An O atom (neighbours Zn at 1.93 Å (which has 4 O), In at 2.07 Å (5 O), In at 2.11 Å (4 O); 3.02 Å from the defect) at an O vacancy (charge +1; the missing O was bonded to 2 In and 2 Zn; nearest metals In at 2.1 Å, Zn at 2.4 Å, In at 2.4 Å, Zn at 2.8 Å and Zn at 3.8 Å) in amorphous form of InGaZnO₄ was studied in DFT-r2SCAN (remark: not checked against measurements; a learned potential made the glass; it may ionize in a larger cell; this form is never the stable one in HSE06), where its isotropic hyperfine interaction constant of the ¹⁷O nucleus equals -71.0 MHz, its oxygen-17 principal hyperfine parameter A of smallest magnitude equals -63.1 MHz, its intermediate-magnitude principal value of the ¹⁷O hyperfine tensor equals -63.6 MHz and its principal ¹⁷O HFCC (largest in magnitude) equals -86.4 MHz.
An O atom (neighbours Ga at 1.87 Å (which has 3 O), Zn at 1.90 Å (3 O), In at 2.11 Å (5 O); 2.89 Å from the defect) at an O vacancy (charge +1; the missing O was bonded to 2 In, 1 Ga and 1 Zn; nearest metals Ga at 1.9 Å, In at 2.1 Å, Zn at 2.5 Å, In at 2.7 Å and Ga at 3.0 Å) in amorphous multicomponent oxide with In, Ga and Zn cations in a mole ratio of 1:1:2 was studied in LAK on r2SCAN geometries (remark: not checked against measurements; a learned potential made the glass; this form is never the stable one in HSE06), where its isotropic hyperfine interaction constant of the ¹⁷O nucleus equals -52.6 MHz, its oxygen-17 principal hyperfine parameter A of smallest magnitude equals -44.9 MHz, its intermediate-magnitude principal value of the ¹⁷O hyperfine tensor equals -44.9 MHz and its principal ¹⁷O HFCC (largest in magnitude) equals -68.1 MHz.
Within DFT-r2SCAN, an O atom (neighbours Zn at 2.03 Å (which has 5 O), In at 2.13 Å (5 O), In at 2.17 Å (5 O), In at 2.19 Å (4 O); 2.76 Å from the defect) at an O vacancy (charge +1; the missing O was bonded to 3 In and 1 Ga; nearest metals In at 1.9 Å, In at 2.3 Å, In at 2.5 Å, Ga at 2.8 Å and In at 3.8 Å) in amorphous In-Ga-Zn oxide (In:Ga:Zn = 3:2:1) (remark: not checked against measurements; a learned potential made the glass; it may ionize in a larger cell; this form is never the stable one in HSE06) is found to have an isotropic hyperfine interaction constant of the ¹⁷O nucleus of -107 MHz, an oxygen-17 principal hyperfine parameter A of smallest magnitude of -93.0 MHz, an intermediate-magnitude principal value of the ¹⁷O hyperfine tensor of -94.0 MHz and a principal ¹⁷O HFCC (largest in magnitude) of -133 MHz.
An O atom (neighbours Ga at 1.82 Å (which has 3 O), Ga at 1.87 Å (5 O), Ga at 1.89 Å (5 O); 3.2 Å from the defect) at an O vacancy (charge +1; the missing O was bonded to 3 Ga; nearest metals Ga at 1.8 Å, Ga at 1.9 Å, Ga at 2.2 Å, Ga at 3.4 Å and Ga at 3.5 Å) in amorphous form of Ga₂O₃ was studied in DFT-r2SCAN (remark: not checked against measurements; a learned potential made the glass; this form is never the stable one in HSE06), where its isotropic hyperfine interaction constant of the ¹⁷O nucleus equals -48.5 MHz, its oxygen-17 principal hyperfine parameter A of smallest magnitude equals -40.4 MHz, its intermediate-magnitude principal value of the ¹⁷O hyperfine tensor equals -40.5 MHz and its principal ¹⁷O HFCC (largest in magnitude) equals -64.5 MHz.
Within LAK on r2SCAN geometries, an O atom (neighbours Ga at 1.85 Å (which has 4 O), Ga at 1.87 Å (3 O), Ga at 2.00 Å (5 O); 2.74 Å from the defect) at an O vacancy (charge +1; the missing O was bonded to 3 Ga; nearest metals Ga at 1.6 Å, Ga at 1.9 Å, Ga at 2.7 Å, Zn at 3.2 Å and Zn at 3.2 Å) in gallium zinc oxide (amorphous, 1 Ga per 1 Zn) (remark: not checked against measurements; a learned potential made the glass; this form is never the stable one in HSE06) is found to have an isotropic hyperfine interaction constant of the ¹⁷O nucleus of -61.1 MHz, an oxygen-17 principal hyperfine parameter A of smallest magnitude of -44.8 MHz, an intermediate-magnitude principal value of the ¹⁷O hyperfine tensor of -45.4 MHz and a principal ¹⁷O HFCC (largest in magnitude) of -93.1 MHz.
An O atom (neighbours Ga at 1.84 Å (which has 3 O), Zn at 2.11 Å (5 O), In at 2.17 Å (5 O), In at 2.35 Å (5 O); 2.35 Å from the defect) at an O vacancy (charge +1; the missing O was bonded to 1 In, 2 Ga and 1 Zn; nearest metals Ga at 1.9 Å, Zn at 2.0 Å, In at 2.3 Å, Ga at 2.5 Å and Ga at 3.1 Å) in amorphous In-Ga-Zn oxide (In:Ga:Zn = 1:2:1) was studied in DFT-r2SCAN (remark: not checked against measurements; a learned potential made the glass; this form is never the stable one in HSE06), where its isotropic hyperfine interaction constant of the ¹⁷O nucleus equals -67.4 MHz, its oxygen-17 principal hyperfine parameter A of smallest magnitude equals -52.6 MHz, its intermediate-magnitude principal value of the ¹⁷O hyperfine tensor equals -53.0 MHz and its principal ¹⁷O HFCC (largest in magnitude) equals -96.6 MHz.
Within HSE06 on r2SCAN geometries, an O atom (neighbours Ga at 1.82 Å (which has 3 O), Zn at 1.89 Å (4 O), Zn at 1.91 Å (4 O); 2.72 Å from the defect) at an O vacancy (charge +1; the missing O was bonded to 1 Ga and 3 Zn; nearest metals Ga at 1.8 Å, Zn at 1.9 Å, Zn at 2.3 Å, Zn at 2.7 Å and Zn at 3.0 Å) in amorphous multicomponent oxide with In, Ga and Zn cations in a mole ratio of 1:3:6 (remark: not checked against measurements; a learned potential made the glass; this form is never the stable one in HSE06) is found to have an isotropic hyperfine interaction constant of the ¹⁷O nucleus of -43.7 MHz, an oxygen-17 principal hyperfine parameter A of smallest magnitude of -30.6 MHz, an intermediate-magnitude principal value of the ¹⁷O hyperfine tensor of -31.0 MHz and a principal ¹⁷O HFCC (largest in magnitude) of -69.5 MHz.
An O atom (neighbours Ga at 1.87 Å (which has 4 O), Zn at 1.99 Å (5 O), In at 2.13 Å (4 O); 5.29 Å from the defect) at an O vacancy (charge +1; the missing O was bonded to 2 Ga and 1 Zn; nearest metals Zn at 2.0 Å, Ga at 2.3 Å, Ga at 2.4 Å, Ga at 3.0 Å and In at 3.4 Å) in amorphous multicomponent oxide with In, Ga and Zn cations in a mole ratio of 1:3:2 was studied in HSE06 on r2SCAN geometries (remark: not checked against measurements; a learned potential made the glass; this form is never the stable one in HSE06), where its isotropic hyperfine interaction constant of the ¹⁷O nucleus equals -102 MHz, its oxygen-17 principal hyperfine parameter A of smallest magnitude equals -83.0 MHz, its intermediate-magnitude principal value of the ¹⁷O hyperfine tensor equals -83.0 MHz and its principal ¹⁷O HFCC (largest in magnitude) equals -140 MHz.
Within LAK on r2SCAN geometries, an O atom (neighbours Ga at 1.84 Å (which has 4 O), Zn at 1.91 Å (4 O), Zn at 1.98 Å (4 O); 2.44 Å from the defect) at interstitial H (charge 0; as H on metal; nearest metals Zn at 1.7 Å, Zn at 1.8 Å, Ga at 3.1 Å, Ga at 3.2 Å and Zn at 3.7 Å) in amorphous multicomponent oxide with In, Ga and Zn cations in a mole ratio of 1:1:4 (remark: a learned potential made the glass; the structure isn't a minimum in HSE06; this form is never the stable one in HSE06) is found to have an isotropic hyperfine interaction constant of the ¹⁷O nucleus of -40.7 MHz, an oxygen-17 principal hyperfine parameter A of smallest magnitude of -22.3 MHz, an intermediate-magnitude principal value of the ¹⁷O hyperfine tensor of -22.5 MHz and a principal ¹⁷O HFCC (largest in magnitude) of -77.3 MHz.